Computed values

terbium monobromide (TbBr) [R-3m] was studied in r²SCAN+rVV10, where its total magnetic moment μ_tot excluding 4f electrons equals 0.00 μB per formula unit.